Crystal, Symmetry, Case, Functional, Remark, Result
bare monoclinic HfO2(-111), -, "ligand transfer O* + CF4 → O-CF3* + F*, which hands F to a top Hf atom (originally bonded to 6 O), 1.31 nm² cell", transition-state theory on rev-vdW-DF2//r2SCAN+rVV10, not checked against measurements, "log10 of the reaction rate per free site (s⁻¹) from the gas at 1 Torr and 150 °C -17.1; log10 of the reaction rate per free site (s⁻¹) from the gas at 1 Torr and 250 °C -13.4; log10 of the reaction rate per free site (s⁻¹) from the gas at 1 Torr and 350 °C -10.9; log10 k (k in s⁻¹) at 150 °C, starting from the adsorbed state -9.2; log10 k (k in s⁻¹) at 250 °C, starting from the adsorbed state -5.1; log10 k (k in s⁻¹) at 350 °C, starting from the adsorbed state -2.3"
WOCl3⁺ + Cl + 2e⁻ channel in electron ionization of gaseous WOCl4, -, -, ωB97M-V//ωB97X-D3(BJ), not checked against measurements, thermodynamic threshold energy at 0 K 10.92 eV
AbbA CaB stacking configuration of the parallel SnS2-on-GaS bilayer, -, "sites lettered from the bottom, anions in capitals, strained to a common lattice", r2SCAN+rVV10, not checked against measurements, "E_VBM relative to the top-surface vacuum level, at k = Γ + 0.24(K − Γ) -6.346 eV; fraction of the VBM probability density in layer 1 from the bottom 93 %; fraction of the VBM probability density in layer 2 from the bottom 7 %; E_CBM(M) − E_vac (top side) -5.133 eV; fraction of the CBM probability density in layer 1 from the bottom 1 %; fraction of the CBM probability density in layer 2 from the bottom 99 %"
O-vacancy defect in a-In-Ga-Zn-O of metal composition In:Ga:Zn = 1:3:6 (atomic), -, -, DFT-HSE06, a learned potential made the glass; not checked against measurements, "σ(Em,min) over sites, single vacancy hop, q = +2 0.28 eV"
a-InGaZnO4 (cooling rate 3 K/ps), -, "O atom (neighbours Ga at 1.81 Å (which has 4 O), Zn at 1.94 Å (5 O), Zn at 1.99 Å (3 O); 2.85 Å from the defect) at an O vacancy (charge 0; the missing O was bonded to 1 In, 1 Ga and 1 Zn; nearest metals In at 1.7 Å, Zn at 2.0 Å, Ga at 2.1 Å, Zn at 2.8 Å and Ga at 3.1 Å)", HSE06 ΔSCF on r2SCAN geometries, not checked against measurements; a learned potential made the glass; it may ionize in a larger cell, O 1s core-level shift (CLS) from the mean O binding energy in the pristine film -0.65 eV
the reaction SiCl4* → SiCl3* + Cl* on Ir(111), -, -, harmonic transition-state theory on optB88-vdW//rev-vdW-DF2, the same calculation in rev-vdW-DF2 missed its lab check on barriers; the saddle is mainly another motion than the bond's breaking, "decadic logarithm of the forward rate coefficient in s⁻¹ at 200 °C 5.4; decadic logarithm of the forward rate coefficient in s⁻¹ at 300 °C 6.6; decadic logarithm of the forward rate coefficient in s⁻¹ at 400 °C 7.4; log10 of the reverse rate coefficient in s⁻¹ per surface site at 300 °C, for unit coverages of the reacting species -4.8; reactive sticking coefficient at 300 °C (log10) -4.3"
molecule of C6H13NO4 in an aqueous environment, -, "singlet, protonated at alcohol O ×2 and amine N; ligand, in any protonation state: bicinate", B3LYP-D4/C-PCM with no outer waters, -, bond length r(O-H) at the H bearing the most positive charge 0.969 Å; vibrational ZPE 537.3 kJ/mol
"hydroxylated hexagonal La2O3(0001), with 10.0 OH per nm²", -, "reaction O-H* + AlMe2Cl → O-AlMeCl* + CH4 (first ligand exchange), 1.20 nm² cell", transition-state theory on ωB97M-V//r2SCAN+rVV10, r2SCAN+rVV10 missed its lab check on barriers; a higher saddle may lie on the way; a lower path may exist, "log10 k (s⁻¹) for barrier crossing from the adsorbed state, 100 °C -0.8; log10 k (s⁻¹) for barrier crossing from the adsorbed state, 200 °C 1.9; log10 k (s⁻¹) for barrier crossing from the adsorbed state, 300 °C 3.7; log10 k (s⁻¹) for barrier crossing from the adsorbed state, 400 °C 4.9"
molybdenum phosphide, P-6m2, "freestanding [2-1-10]-oriented nanowire, 0.83 nm in diameter,, 12 atoms per repeat, as Mo6P6", PBEsol on rescaled r2SCAN geometries, this method missed its lab check on elements' work functions, work function 4.22 eV
cubic boron arsenide, -, "F_i, charge -1, no free-carrier scattering, 1e20 defects/cm³", HSE06 (partly with r2SCAN force constants) + T-matrix and Boltzmann transport, the same calculation in r2SCAN missed its lab check on dopants that give free carriers, average rate of phonon scattering by defects at 1.5 THz 0.13 ns⁻¹; average rate of phonon scattering by defects at 2 THz 0.42 ns⁻¹; average rate of phonon scattering by defects at 3 THz 2.8 ns⁻¹; average rate of phonon scattering by defects at 4 THz 16 ns⁻¹; average rate of phonon scattering by defects at 6 THz 24 ns⁻¹; average rate of phonon scattering by defects at 8 THz 13 ns⁻¹
"a 4-atom Cu cluster on Ru(0001), with a full layer of H in fcc hollows", -, unreacted with the surface, RPBE, the same calculation in r2SCAN+rVV10 missed its lab check; rests on an intact structure that is metastable against reacting with the surface, energy of the heaped or upright form less the flat-lying form -0.38 eV
clean Si(001)-2×1 with a lateral cell of four dimers, -, "reaction Si2H6(g) → SiH3* + SiH3* (dissociative adsorption; the two halves go to facing atoms of two dimer rows) at whichever two nearby dimer atoms give the lowest path (bare Si and bare Si), 1.18 nm² cell", RPBE//r2SCAN+rVV10, not checked against measurements, "adsorption energy before reaction, E(adsorbed) − E(separated) 0.14 eV; energy of the product at the best site found, relative to the separated reactants -1.77 eV"